We ran PBE+D3 on (SBr₃)(SO₃Cl) (P1̄, #2) and found that its calculated energy gap is 2.3 eV.
We ran HSE06 on Mg₂Hf₅O₁₂ (P1̄, #2) and found that its calculated energy gap is 6.3 eV.
We ran PBE on Ca₂AuBi (P2₁/m, #11) and found that its calculated energy gap is 0.5 eV.
We ran r²SCAN on Ba₃Gd₂Sc₂O₉ (R32, #155) and found that its calculated energy gap is 3.5 eV.
When LiF (Fm-3m) is measured, the band gap is 14.2 eV. When lithium fluoride (Cmc2₁, #36) is calculated with HSE06, the calculated energy gap is 8.7 eV.
We ran r²SCAN on K₂Li₄S₃ (I4/mmm, #139) and found that its calculated energy gap is 4.0 eV.
We ran HSE06 on LuAgSe2 (R-3m) and found that its calculated energy gap is 2.5 eV.
When AlPO4 (phase not stated) is measured, the optical gap is 8.1 eV. We ran DD-r²SCANH on aluminum phosphate (Cc, #9) and found that its calculated energy gap is 10.7 eV.